HSE06@PBE predicts that the (11$\bar{2}$0) delafossite silver aluminum oxide surface (R$\bar{3}$m, No. 166) (film thickness 8.6 Å) has an IP of 6.17 eV.